DFT results

Formula & Symmetry & Case & Method & Remark & Result \\
\hline
CuAl₂ & I4/mcm, No. 140 & tantalum replacing aluminum & RPBE & not checked against measurements & E_f − E_f,min for Ta sites, Cu-rich limit bounded by zero native defect formation energy 0.00 eV; E_f − E_f,min for Ta sites, Al-rich limit bounded by zero native defect formation energy 0.00 eV; E_f − E_f,min for Ta sites at mid-range chemical potentials 0.00 eV \\
Al₃Sc & Pm3̄m, No. 221 & tantalum replacing scandium & RPBE & not checked against measurements & E_f − E_f,min for Ta sites, Al-rich limit bounded by zero native defect formation energy 0.00 eV; E_f − E_f,min for Ta sites, Sc-rich limit bounded by zero native defect formation energy 0.71 eV; E_f − E_f,min for Ta sites at mid-range chemical potentials 0.00 eV \\
RuAl & Pm3̄m, No. 221 & tantalum replacing ruthenium & r2SCAN meta-GGA & not checked against measurements & E_f − E_f,min for Ta sites, Ru-rich limit bounded by zero native defect formation energy 3.00 eV; E_f − E_f,min for Ta sites, Al-rich limit bounded by zero native defect formation energy 1.10 eV; E_f − E_f,min for Ta sites at mid-range chemical potentials 2.05 eV \\
CoSi & P2₁3, No. 198 & tantalum replacing silicon & r2SCAN meta-GGA & not checked against measurements & E_f − E_f,min for Ta sites, Co-rich limit bounded by zero native defect formation energy 0.00 eV; E_f − E_f,min for Ta sites, Si-rich limit bounded by zero native defect formation energy 0.16 eV; E_f − E_f,min for Ta sites at mid-range chemical potentials 0.00 eV \\